DFT results

Formula, System, Functional, Shortest bond from adsorbate N to surface Ru [Å]
"EtNH2 adsorbed on Ru(0001), with a full layer of H in fcc hollows", "not dissociated, surface concentration 0.99E14 cm-2", rev-vdW-DF2, 2.41